Simulation summary

GGA-PBEsol run on HfPt8 [C2/m] finished: volume = 15.4 Å³ per atom
MACE-MPA-0 (machine-learned potential) run on Cd3Se2Te [Imm2, No. 44] finished: volume = 32.2 Å³ per atom